a free-standing (001) film of 3 cation layers cut from polar orthorhombic (Pca21) Hf0.5Zr0.5O2, polar axis c, Hf and Zr in alternate planes, with 1 × (F⁻ added on the positive face and O replaced by F on the negative face) per 26 Å² cell by r²SCAN+rVV10 (remark: not checked against measurements) => change from the bulk in the spacing between cation layers 1 and 2 (counted from the polarization's positive face) -4.8 %, change from the bulk in the spacing between cation layers 2 and 3 (counted from the polarization's positive face) -2.0 %
HfO₂ (amorphous, 6.7 surface OH per nm²), C atom (bonded to 3 H and C) of intact adsorbed EtSH, at a coverage of 0.84/nm² by HSE06 ΔSCF on r²SCAN+rVV10 geometries (remark: not checked against measurements; one small patch, and a learned potential made the glass) => core-level C 1s binding-energy shift (relative to C bonded to 3 H and C in gaseous EtSH) -1.15 eV
reaction TiCpCl3* → Ti(cyclo[CCHCHCHCH])Cl3* + H* on Si-terminated TiSi(210) (axes b < c < a) by rev-vdW-DF2 (remark: the barrier may be too low, as DFT didn't follow the whole path) => C-H distance in the transition state (breaking bond) 1.63 Å, magnitude of the transition state's imaginary frequency (rigid slab) 558 cm-1, net Bader charge on the adsorbate in the transition state -1.23 e, zero-point correction to the forward barrier -0.18 eV
reaction GeFI(g) + e⁻ → GeF⁺(g) + I(g) + 2e⁻ by CCSD(T)//ωB97X-D3(BJ) (remark: not checked against measurements) => thermochemical threshold energy at 0 K 10.30 eV